Calculated properties

Calculations on electron carriers in ordered Ga0.5Al0.5As0.5P0.5 (space group R3m) with r²SCAN + SOC yield a Seebeck coefficient S at T = 600 K and doping concentration 1e+18 cm⁻³ of -589 μV K⁻¹, a Seebeck coefficient S at T = 600 K and doping concentration 1e+19 cm⁻³ of -392 μV K⁻¹, a Seebeck coefficient S at T = 600 K and doping concentration 1e+20 cm⁻³ of -206 μV K⁻¹ and a Seebeck coefficient S at T = 600 K and doping concentration 1e+21 cm⁻³ of -84 μV K⁻¹. Calculations on electron carriers in Zn2CaN2 (space group P-3m1) with r²SCAN + SOC yield a Seebeck coefficient S at T = 600 K and doping concentration 1e+18 cm⁻³ of -353 μV K⁻¹, a Seebeck coefficient S at T = 600 K and doping concentration 1e+19 cm⁻³ of -171 μV K⁻¹ and a Seebeck coefficient S at T = 600 K and doping concentration 1e+20 cm⁻³ of -56 μV K⁻¹.